rev-vdW-DF2 run on β-Si₃N₄(0001) surface terminated with 6.0 NH₂ and 6.0 NH per nm², band of the scissor of NH2 bonded to Si (4 modes per cell) at the reacting site after the step Mo(CO)6 → Mo(CO)5* + CO, cell covering 1.5 square nanometres (remark: such values missed their lab check in r2SCAN+rVV10; the product may have lower forms) finished: intensity-weighted average harmonic wavenumber = 1500 cm-1
r2SCAN+rVV10 run on H-covered Ge(111), band of the bend of GeH bonded to three Ge (2 modes per cell) at the reacting site before the step GeH3(g) + H* → GeH4(g) (at a surface Ge atom), 1.2 nm² cell finished: intensity-weighted average harmonic wavenumber = 571 cm-1, ν̃_harm with H replaced by ²H = 407 cm-1
r2SCAN+rVV10 run on otherwise H-terminated Si(110), band of the bend of SiH bonded to Ge and two Si (2 modes per cell) at the reacting site before the step Si2H6(g) → Si2H5* + H* (at two bonded surface atoms (bare Ge and bare Ge)), cell covering 1.3 square nanometres finished: intensity-weighted average harmonic wavenumber = 620 cm-1, ν̃_harm with H replaced by ²H = 459 cm-1
DFT (PBEsol) run on a-SiO₂ (4.1 OH/nm²), band of the C-C stretch of CH bonded to two C (mixed with the bend of CH bonded to two C; the 2nd highest in wavenumber of 4 such; one mode per cell) at the reacting site after the step O-H* + SiPh(OMe)3 → O-SiPh(OMe)2* + MeOH, cell covering 1.5 square nanometres (remark: such values missed their lab check in r2SCAN+rVV10; one small patch, and a learned potential made the glass; the product may have lower forms) finished: vibrational frequency in the harmonic approximation = 1355 cm-1